solid Al(CH2SiMe3)3 (CH2SiMe3 has SMILES C[Si](C)(C)[CH2-]), molecular crystal, space group P-1, Z = 2 in the primitive cell, hypothetical structure based on the In analogue
functional: r²SCAN+rVV10//rev-vdW-DF2
remark: the same calculation in rev-vdW-DF2 missed its lab check on differences between like compounds
static sublimation energy without vibrational contributions: 128.3 kJ mol⁻¹
Δ_subH at 298 K (approximated by static Δ_subE − 2RT): 123.4 kJ mol⁻¹